DFT results

We ran ωB97M-V/C-PCM//B3LYP-D4 on HF₂⁻-mediated Si–Ge bond scission in the SiGe model cluster SiF₃-Ge(GeH₃)₃ in water (3 further explicit waters, etchant at 1 mol/L, associative path) (remark: this method missed its lab check; the change with temperature is unreliable; rough, as its top isn't a saddle; ωB97M-V's barriers for Ge and SiGe are far above those from measured etch rates) and found that its log10 of the Eyring rate per bond in s⁻¹ (80 °C, 1 mol/L of etchant) is 5.2. We ran r2SCAN on HSE06 geometries on P incorporated on the Si sublattice in zircon (ZrSiO₄) (charge -2, spin 1/2, about C1 symmetry, nucleus: O with 1 Si at 1.67 Å and 2 Zr at 2.12 to 2.14 Å, 2.72 Å from the atom with the most spin) (remark: this charge is never the stable one; in a test radical the isotropic part was over 25% off the all-electron value) and found that its isotropic ¹⁷O hyperfine coupling a is -16.0 MHz and its axial ¹⁷O hyperfine coupling b (A∥ = a + 2b) is -1.54 MHz. When monolayer SnTe (SnS type) (at +4% strain along the armchair axis with the other axis held, in a form that is relaxed from a start with the two planes slid opposite ways, and the metals close together between the chalcogens, on the polar form's lattice) is calculated with LDA (remark: not checked against measurements), the energy relative to the polar form is 195.36 meV per 4-atom cell. When the reaction SiCl4* → SiCl3* + Cl* on Si-terminated tetragonal MoSi2(112) precovered with 3.6 (Cp) per nm² (1.65 nm² cell) is calculated with optB88-vdW//rev-vdW-DF2 (remark: the same calculation in rev-vdW-DF2 missed its lab check on clean surfaces' barriers; the barrier may be too high, as the path starts above the reactants' lowest state; the layer rearranges into a higher form than its reference, and a lower one may exist; the search may have missed a lower arrangement of the layer; the saddle is mainly another motion than the bond's breaking), the activation barrier from the adsorbed reactant is 2.81 eV and the energy of the transition state relative to the gas-phase reactant is 2.29 eV. When hydrogen interstitial defect in amorphous In-Sn-Zn oxide of metal composition In:Sn:Zn = 1:1:1 (150-atom sample no. 4, Fermi level at the conduction band minimum, against ½H2) is calculated with HSE06 (remark: a learned potential made the glass; not checked against measurements), the formation energy at the most stable site (charge +1) is -1.47 eV, the formation energy at the most stable site (charge -1, counting only the hydride at -1) is 1.14 eV and the formation energy at the most stable site (charge -1, as a hydroxyl beside two trapped electrons) is 0.15 eV. When the gas-phase reaction WOCl4(NCMe) → WOCl4 + MeCN (NCMe: acetonitrile) is calculated with ωB97M-V//PBE0-D3(BJ) (remark: this method missed its lab check), the Gibbs energy of reaction at 298 K and 1 bar is 21 kJ/mol, the Gibbs energy of reaction at 500 K and 1 bar is -10 kJ/mol and the Gibbs energy of reaction at 700 K and 1 bar is -39 kJ/mol. We ran r2SCAN molecular dynamics on one impact of a neutral 50 eV Ar atom on reconstructed clean β-Si₃N₄(0001) (incident at 75° from the normal, on a line that passes 0.98 Å from N at the top and 1.38 Å from Si 0.6 Å below the top, slab at 0 K, depths below the host's highest atom, negative above it) (remark: one trajectory, not a mean) and found that its depth of the projectile (at 0.8 fs) is -3.21 Å, its depth of the projectile (at 5 fs) is -3.04 Å, its depth of the projectile (at 9.2 fs) is -2.87 Å, its depth of the projectile (at 13.4 fs) is -2.71 Å, its depth of the projectile (at 17.6 fs) is -2.54 Å and its depth of the projectile (at 21.8 fs) is -2.38 Å. We ran ωB97M-V/SMD//B3LYP-D4 on the third transition state in the aqueous cleavage of the In-N bond of InCl2(H2O)-NHIn(OH)2(H2O) (a cluster model of InN) by H3PO4 (3 further explicit waters, etchant at 1 mol/L, a path on which the metal first binds the new group; at this point: In-N breaks, In-O breaks and H transfer) and found that its In-N Wiberg bond order (bond to the leaving group) is 0.12, its intrinsic atomic orbital charge on the central In is 1.30 e and its intrinsic atomic orbital charge on the leaving N is -1.01 e. We ran rev-vdW-DF2 on CoCp(CO)2 adsorbed on Co/Si-terminated CoSi(100) precovered with 5.1 CH3 per nm² (1.56 nm² cell) and found that its net Bader charge on the adsorbate is -0.28 e, its work function change on adsorption is 0.03 eV and its highest harmonic wavenumber of the adsorbate is 3158 cm-1. We ran PBEsol on wurtzite GaN with 16.7% Ca and 16.7% Zr on the cation sublattice ((0001) film at +2% biaxial strain, one quasi-random Ga32Ca8Zr8N48 cell) (remark: not checked against measurements) and found that its static permittivity perpendicular to c (at fixed strain) is 12.85 and its static permittivity along c (at fixed strain) is 16.53. We ran HSE06 on r2SCAN+rVV10 geometries on polar orthorhombic (Pca21) ZrO₂ with Ga on 6.25% of the cation sites and compensating vacancies on 1.56% of the O sites ((001) film at -3% biaxial strain, one quasi-random Zr30Ga2O63 cell, uniform polarization reversal through the tetragonal structure) and found that its calculated band gap (at the transition state) is 5.23 eV. When K on Cd's site in Mg3CdTe4 (P-43m) (an ordered alloy, with the pure elements as reservoirs) is calculated with HSE06 (remark: a lower state may be missing; not checked against measurements), the formation energy with Fermi level in mid gap is 0.43 eV, the most stable charge with Fermi level in mid gap is -1 e, the formation energy with Fermi level at valence band top (charge +1) is 1.21 eV and the formation energy with Fermi level at valence band top (charge -1) is 1.80 eV.